Computed values

## Co<sub>2</sub>PdIrSi<sub>2</sub> (P4mm, tetragonal)
HSE12 results
remark: doubtful: it relaxed to a cell whose proportions differ from the given one's by over 8%
volume: 13 Å³/atom